DFT results

With r²SCAN, we obtain for Al$_2$Ni$_3$As (R$\bar{3}$m, rhombohedral) a Drude plasma energy ħω_p averaged over directions of 4.576 eV, a Drude plasma frequency for light polarized in the basal plane of 3.922 eV, an ω$_p$ ∥ c of 5.660 eV, an orientationally averaged ρλ figure of merit of 13.98 10⁻¹⁶ Ω m², a basal-plane ρλ of 16.42 10⁻¹⁶ Ω m² and a ρ$_0$ × λ (∥ c) of 10.78 10⁻¹⁶ Ω m².

With PBEsol, we obtain for ScYIr$_4$ (F$\bar{4}$3m, cubic) a Drude plasma energy ħω_p averaged over directions of 2.571 eV, an orientationally averaged ρλ figure of merit of 22.04 10⁻¹⁶ Ω m², a Hill-averaged Poisson ratio of 0.311, a longitudinal acoustic velocity (polycrystalline average) of 4.935 km/s, a transverse elastic wave velocity in the polycrystal of 2.582 km/s and a Debye temperature Θ$_D$ from the average sound velocity of 334.6 K.

With PBEsol, we obtain for YZr$_2$Rh$_3$ (P4/mmm, tetragonal) a Drude plasma energy ħω_p averaged over directions of 5.291 eV, a Drude plasma frequency for light polarized in the basal plane of 5.322 eV, an ω$_p$ ∥ c of 5.230 eV, an orientationally averaged ρλ figure of merit of 9.033 10⁻¹⁶ Ω m², a basal-plane ρλ of 8.858 10⁻¹⁶ Ω m² and a ρ$_0$ × λ (∥ c) of 9.405 10⁻¹⁶ Ω m².

With r²SCAN, we obtain for CaAgAl$_4$ (F$\bar{4}$3m, cubic) a Drude plasma energy ħω_p averaged over directions of 6.118 eV and an orientationally averaged ρλ figure of merit of 9.528 10⁻¹⁶ Ω m².